zinc hafnium oxide (ZnHfO3) (Cm) was studied in SevenNet-l3i5 (machine-learned potential) (remark: without LO-TO splitting), where its highest optical phonon frequency at Γ equals 739 1/cm.
hafnium zirconium titanium silicide (Hf2ZrTiSi4) (Pm) (-1.5% isotropic strain within the (100) plane) was studied in PBEsol, where its a-axis lattice constant equals 5.217 Å, its unit-cell edge length b equals 3.672 Å, its c-axis lattice parameter equals 6.674 Å, its density ρ equals 7.902 g/cm^3, its avg. NN distance rNN equals 2.524 Å and its min. Hf–1NN distance equals 2.619 Å.
HfTi3O8 (Pm) (-2% biaxial strain in the (001) plane) was studied in PBEsol, where its E_strained − E_unstrained equals 1.883 meV/atom and its mean biaxial stress (tension positive) equals -0.695 GPa.
Within SevenNet-0 (machine-learned potential), Ge2SSe3 (C2) (+1.2% biaxial strain in the (001) plane) is found to have a volume of 28.6 Å3/atom.
yttrium niobium oxide (YNbO4) (P-4m2) was studied in GW (G0W0@PBE), where its calculated bandgap energy equals 2.77 eV. In experiments on YNbO4 (C2/c), the band gap is 4.1 eV.
Within PBEsol, YB3O6 (Ibam) (-1.2% biaxial strain in the (100) plane) is found to have a calculated Eg (direct) of 5.351 eV.
Within PBE, hafnium tungsten nitride (Hf2W3N5) (P-6m2) is found to have a density ρ of 14.82 g/cm^3, an avg. NN distance rNN of 2.208 Å, an a-axis lattice constant of 2.959 Å, a c-axis lattice parameter of 14.46 Å and a ⟨d⟩ from the Hf site to its 6 NNs of 2.298 Å.
Within PBEsol, titanium tantalum niobium oxide (TiTa2NbO8) (Immm) (remark: doubtful: the cell isn't fully relaxed) is found to have a volume of 11.4 Å3/atom.